[GFN1-xTB (tight binding)] B2NP (P-4m2): ΔE_mix vs. F-43m BN and F-43m BP = 475.1 meV/atom